RuPt2RhAl2 (P-4m2)
functional: mBEEF
mean atomic volume: 16.6 Å³ per atom

Ca2OsO6 (P-3)
functional: EV93
conduction-band effective mass: 1.23 m0